Computed values

Formula; System; Theory; Remark; Result
a free-standing (101) film of 8 cation layers cut from polar orthorhombic (Pca21) ZrO2; polar axis c, with 1 × (3 O replaced by 2 N) on each face per 37 Å² cell, faces named by its polarization as cut; r2SCAN+rVV10; "not checked against measurements; the film left that phase as it relaxed, and what it became depends on the search"; "relaxation of the metal-layer spacing d_1,2 compared with the bulk crystal (first layer on the positive side of the polarization) -18.7 %; relaxation of the metal-layer spacing d_2,3 compared with the bulk crystal (first layer on the positive side of the polarization) 6.2 %; relaxation of the metal-layer spacing d_3,4 compared with the bulk crystal (first layer on the positive side of the polarization) 5.3 %; relaxation of the metal-layer spacing d_4,5 compared with the bulk crystal (first layer on the positive side of the polarization) 5.5 %; relaxation of the metal-layer spacing d_5,6 compared with the bulk crystal (first layer on the positive side of the polarization) 5.3 %; relaxation of the metal-layer spacing d_6,7 compared with the bulk crystal (first layer on the positive side of the polarization) 6.3 %"
bare Ti(0001); "C atom (in C5H7O; bonded to 2 C and O, and to 2 Ti of the surface) of reacted acetylacetone (enol) (split into C5H7O (on Ti), O (on Ti) and H (on Ti)), coverage 0.84 per nm²"; r2SCAN+rVV10; other products may be lower; "min. C-C bond distance 1.45 angstrom; longest C–C bond length 1.51 angstrom; r(C-O) 1.53 angstrom; d_min(C_ads–Ti_surf) 2.20 angstrom; longest adsorbate–surface C–Ti bond 2.41 angstrom; perpendicular height above the outermost heavy atom of the adsorbate-free substrate 1.8 angstrom"
the reaction Si3H8* → SiH3SiH2SiH2* + H* on Si-terminated CoSi2(111) precovered with 3.6 CO per nm²; 1.12 nm² cell; rev-vdW-DF2; "this method missed its lab check on clean surfaces' barriers; the clean surface's value is doubtful; it binds differently on the clean surface"; coverage-induced shift of the transition-state energy from its clean-surface value, both relative to the gas phase 0.31 eV
(0001) face of beta-Si3N4 carrying 6.0 NH2 sites and 6.0 NH sites per nm²; "band of the rock of CH3 bonded to N (mixed with the antisymmetric N-C stretch of CH3 bonded to N; the 4th highest in wavenumber of 4 such; one mode per cell) at the reacting site after the step N-H* + SiMe3(NMe2) → N-SiMe2(NMe2)* + CH4, 1.5 nm² cell"; PBEsol; "such values missed their lab check in r2SCAN+rVV10; the product may have lower forms"; band position (harmonic approximation) 1039 cm^-1